DFT results

COH adsorbed on Ru(0001) already carrying 9.8 O adatoms per square nanometre, 1.02 nm² surface supercell / rev-vdW-DF2 / net Bader charge on the adsorbate -0.14 e / work function change on adsorption -0.42 eV / highest harmonic wavenumber of the adsorbate 3514 cm-1